When the etch step (*Ge)SiI3 + HF(g) → *GeH + SiI3F(g) (HF breaking the last Si-Ge back bond) on H-terminated Ge(111) (one H per surface Ge atom) (computational cell spanning 1.25 nm² in the surface plane) is calculated with r²SCAN+rVV10 (remark: not checked against measurements), the energy of adsorption before reaction (negative = favourable) is -0.25 eV, the energy of reaction for infinitely separated reactants and products is -0.67 eV, the reaction energy from separated reactants to adsorbed products is -0.99 eV and the energy required to desorb the volatile reaction product is 0.32 eV.
We ran rev-vdW-DF2//r²SCAN+rVV10 on the reaction NH3 → NH2* + H* (dissociative adsorption) on fully dehydroxylated α-quartz SiO2(0001) surface terminated by siloxane bridges (calculated in a cell of 1.44 square nanometers) (remark: not checked against measurements) and found that its pre-reaction adsorption energy (negative = energetically favorable) is -0.21 eV and its E_product − E_separated reactants at the lowest-energy site found is -0.29 eV.
When the reaction HfCl4 → HfCl3* + Cl* (dissociative adsorption) on bare Si(100), with buckled dimers (p(2×2)) (1.18 nm² cell) is calculated with HSE06-D3(BJ)//r²SCAN+rVV10 (remark: not checked against measurements; a more strongly bound state lies off this path), the ΔE_ads before reaction (negative if bound) is -1.50 eV.